First-principles data

[LDA] AgAl (R-3m, #166), point defect Cd_Al (next to 3 Ag and 9 Al), 1 out of 16: near-Fermi-level density of states (DOS, window half-width ≈ 0.4 eV) = 0.296 states/eV per atom
[r2SCAN+rVV10] monoclinic La2MnNiO6(010) surface, 10.8-Å-thick slab: highest spin magnetic moment among all atomic sites = 2.738 μB
[HISS] InAuZrTe3(010) surface (P2_1/m, #11), 8.1-Å-thick slab: ionisation energy = 5.44 eV
[LDA] heazlewoodite-type Ni3Se2(10-10) surface, 5.1-Å-thick slab (remark: doubtful: it includes the strain energy of another functional's geometry): surface formation energy = 1.18 J/m2
[MACE-MPA-0 (machine-learned potential)] PtPdNi2 (R-3m, #166): formation energy = 0.07 eV per atom
[HSE06] ordered Ga0.25Al0.75P0.25As0.75 (P3m1, #156): calculated width of the largest electronic gap close to EF = 2.095 eV, calculated E_gap (HOMO-LUMO) = 2.095 eV
[PBEsol] Cs2TeOF4 (Cmcm, #63): calculated width of the largest electronic gap close to EF = 5.096 eV, calculated E_gap (HOMO-LUMO) = 5.096 eV
[SCAN+rVV10] CuSiO3 (Pmma, #51), point defect Mo_Si, 1 out of 8 (remark: not the ground state): net spin magnetisation per cell = 8 μB, highest spin magnetic moment among all atomic sites = 0.716 μB